Compound  Symmetry  Method  Result
cesium silver selenide Cs3AgSe2  R-3c  r2SCAN+rVV10  formation energy per atom -1.07 eV per atom
GdYPt2Ga4 intermetallic  Amm2  r2SCAN  Gd-site Vzz -11.2 ×10²¹ V/m²; Gd quadrupolar asymmetry parameter ηQ 0.97; abs(CQ) for Gd 343 MHz; maximum gadolinium nuclear quadrupole resonance (NQR) frequency 197 MHz; Y-site Vzz -5.46 ×10²¹ V/m²; Y quadrupolar asymmetry parameter ηQ 0.92
LaNaSTe  R-3m  r2SCAN+rVV10  mean Bader atomic volume of sodium 10.5 Å^3; mean Bader atomic volume of lanthanum 22.6 Å^3; mean Bader atomic volume of tellurium 55.8 Å^3; mean Bader atomic volume of sulfur 31.2 Å^3
strontium molybdenum oxide SrMoO3  C2/m  r2SCAN+U  abs(CQ) for Mo 5.75 MHz; maximum molybdenum nuclear quadrupole resonance (NQR) frequency 1.66 MHz
Ba8Bi4O17  I4mm  HSE06  theoretical Eg 1.68 eV
cesium copper manganese bromide Cs3Cu2MnBr8  P-3m1  HSE06  theoretical spin-resolved band gap (one channel) 4.32 eV
lanthanum rhodium tin germanide La2Rh3SnGe4  P-4m2  r2SCAN  per-atom electron population of the occupied Ge(4p) states 2.7; occupied Ge 4p band center relative to the Fermi level -3.29 eV
Am6CdS14Si2  P3  r2SCAN  per-atom electron population of the occupied Cd(4d) states 10; occupied Cd 4d band center relative to the Fermi level -8.39 eV; per-atom electron population of the occupied Am(6d) states 1.9; per-atom electron population of the occupied Am(5f) states 6.4; occupied Am 5f band center relative to the Fermi level -0.86 eV; per-atom electron population of the occupied Si(3p) states 2.1
ordered Na0.5Li0.5H  R-3m  HSE06  theoretical Eg 5.15 eV
C9H13NO4  P2_1  r2SCAN+rVV10  electron m* (∥ a) 3.7 m₀; electron effective mass along b 7.3 m₀; effective mass of electrons along the ab-plane normal 27 m₀
SbSc2Se  Pmmn  r2SCAN  imaginary part of the interband dielectric function at 0.5 eV 2.7; imaginary part of the interband dielectric function at 0.75 eV 9.0; imaginary part of the interband dielectric function at 1 eV 9.2; imaginary part of the interband dielectric function at 1.25 eV 8.3; imaginary part of the interband dielectric function at 1.5 eV 8.9; imaginary part of the interband dielectric function at 2 eV 9.0
copper niobium sulfide CuNbS2  P6_3/mmc  r2SCAN  bulk elastic modulus 110 GPa
Ba4PdZn intermetallic  C2/c  r2SCAN  Pd-site Vzz 3.84 ×10²¹ V/m²; Pd quadrupolar asymmetry parameter ηQ 0.52; abs(CQ) for Pd 61.2 MHz; maximum palladium nuclear quadrupole resonance (NQR) frequency 17.5 MHz; Zn-site Vzz 2.02 ×10²¹ V/m²; Zn quadrupolar asymmetry parameter ηQ 0.71
Sc2MgRh3 intermetallic  P-3m1  r2SCAN  N_3d(EF) of Sc in states/(eV·Sc atom) 0.29; N_4d(EF) of Rh in states/(eV·Rh atom) 0.18
calcium bismuth palladium oxide CaBi2PdO6  R3  r2SCAN  ΔE_hull 58 meV/atom; E_coh 4.21 eV per atom; ρ 7.81 g cm⁻³; SOC-corrected formation energy -1.341 eV per atom
CrSbSe2  R-3m  r2SCAN  ε1 at 633 nm 7.5; imaginary part of the dielectric function at 633 nm 18
BaNiSi  Pnma  r2SCAN  abs(CQ) for Ni 12.4 MHz; maximum nickel nuclear quadrupole resonance (NQR) frequency 6.44 MHz; Si-site Vzz -4.40 ×10²¹ V/m²; Si quadrupolar asymmetry parameter ηQ 0.93
scandium gold carbide Sc3AuC  Imma  r2SCAN  N(EF) 0.78 per eV per atom
potassium sodium plutonium chloride KNa2PuCl6  R3  r2SCAN+U  VBM offset between the two spin channels 1.82 eV; spin splitting between the conduction band edges 1.69 eV
lithium platinum sulfide Li2PtS2  Immm  r2SCAN  volume per atom 16.8 Å3/atom
Ca8PtZn2 intermetallic  Cm  r2SCAN  N(EF) 0.76 per eV per atom
SnNb2F11  Ibam  HSE06  theoretical spin-resolved band gap (one channel) 4.20 eV
lanthanum hafnium oxide La2HfO5  Pnma  HSE06  theoretical Eg 5.57 eV
YMg5Sn6  C2/m  r2SCAN  per-atom electron population of the occupied Y(4d) states 2.3; occupied Y 4d band center relative to the Fermi level -2.35 eV; per-atom electron population of the occupied Sn(5s) states 1.7; occupied Sn 5s band center relative to the Fermi level -7.26 eV; per-atom electron population of the occupied Sn(5p) states 3.2; occupied Sn 5p band center relative to the Fermi level -2.72 eV